DFT results

formula; system; theory; remark; result
a-HfO2 (6.7 OH/nm²); "reaction [C4H10O3Si]H* + Hf(NMe2)4 → [C4H10O3Si]Hf(NMe2)3* + HNMe2 (Hf(NMe2)4 = tetrakis(dimethylamido)hafnium) at a full inhibitor layer of butyltrihydroxysilane (bound by Si(nBu)(OH)3 + OH* → SiC4H11O3* + H2O; 4.2 per nm²), less one molecule per cell,, 1.19 nm² periodic slab, gas held at 10 Pa"; transition-state theory on rev-vdW-DF2//r2SCAN+rVV10; "not checked against measurements; one patch of a glass that a learned potential made; the reference layer relaxed to a lower form; with estimated vibrations"; "activation energy of the reaction from the adsorbed state, from the local Arrhenius slope at 250 °C 0.18 eV; log10 of the rate constant from the adsorbed state in s⁻¹ at 250 °C 8.7; log10 of the rate constant of the reverse reaction in s⁻¹ at 250 °C 7.8; log10 γ (γ = reaction probability per collision) at 250 °C -3.0"
a-SiO2 (4.1 OH/nm²); "reaction C8H18O3P* + H2 → OctPO3H2 + H* at a full inhibitor layer of octylphosphonic acid (bound by OctPO3H2 + OH* → PC8H18O3* + H2O; 4.1 per nm²), 1.45 nm² periodic slab, gas held at 10 Pa"; transition-state theory on ωB97M-V//r2SCAN+rVV10; "r2SCAN+rVV10 missed its lab check on layers' densities and losses; one patch of a glass that a learned potential made; the reference surface relaxed to a lower form; the slab has a lower form"; "activation energy of the reaction from the adsorbed state, from the local Arrhenius slope at 250 °C 1.82 eV; log10 of the rate constant from the adsorbed state in s⁻¹ at 250 °C -6.1; log10 of the rate constant of the reverse reaction in s⁻¹ at 250 °C 6.0; Arrhenius activation energy for product desorption into the gas phase at 250 °C 1.36 eV; base-10 logarithm of the product desorption rate constant in s⁻¹ at 250 °C 8.4; log10 γ (γ = reaction probability per collision) at 250 °C -19.6"